Computed values

Within DFT-r2SCAN, Sr3AgPtO6 (R-3c) is found to have a N(EF) of 0.34 per eV per atom.
Within DFT-r2SCAN, Rh7Sn (Fm-3m) is found to have a N(EF) of 0.91 per eV per atom.
BaCaAg2In2 (P-3m1) was studied in DFT-r2SCAN, where its N(EF) equals 0.85 per eV per atom.
Within DFT-r2SCAN, Zn2InGa2 (P4/mbm) is found to have a N(EF) of 0.39 per eV per atom.
Within DFT-r2SCAN, MoZn3 (Cmmm) is found to have a N(EF) of 0.16 per eV per atom.
Ca3Mg4 (I4/mmm) was studied in DFT-r2SCAN, where its N(EF) equals 0.53 per eV per atom.
Within DFT-r2SCAN, Sr2Pt3AgZn4 (P-4m2) is found to have a N(EF) of 0.34 per eV per atom.
Nb6FeIr (Pm-3) was studied in DFT-r2SCAN, where its N(EF) equals 0.84 per eV per atom.
Within DFT-r2SCAN, Zr5Pd4Zn (P4/mmm) is found to have a N(EF) of 0.84 per eV per atom.
Ti2BiAs (P6_3/mmc) was studied in DFT-r2SCAN, where its N(EF) equals 0.39 per eV per atom.
Within DFT-r2SCAN, Pd6AuSn (P4/mmm) is found to have a N(EF) of 0.69 per eV per atom.
Within DFT-r2SCAN, HfS (P63/mmc) is found to have a N(EF) of 0.33 per eV per atom.